First-principles data

Within LC-ωPBE-D3(BJ)/SMD//B3LYP-D4 with no outer waters, the aqueous-phase complex formation equilibrium [Ru(H2O)6]³⁺ + C2F3O2⁻ ⇄ [Ru(C2F3O2)(H2O)5]²⁺ + H2O (ligand, in any protonation state: trifluoroacetate) (remark: the same calculation in ωB97M-V/SMD missed its lab check; the method's mean absolute error on like measurements is 8.8 log units) is found to have a binding constant expressed as log10 K at 25 °C of 8.5. Within PBE0-D3(BJ)/SMD//B3LYP-D4 with 12 explicit outer waters, the aqueous-phase ligand exchange [Ni(H2O)6]²⁺ + C4H4NO2⁻ → [Ni(C4H4NO2)(H2O)5]⁺ + H2O (ligand, in any protonation state: succinimidate) (remark: the same calculation in ωB97M-V/SMD missed its lab check; the method's mean absolute error on like measurements is 2.2 log units; a structure keeps a stray imaginary mode) is found to have a binding constant expressed as log10 K at 25 °C of 8.4.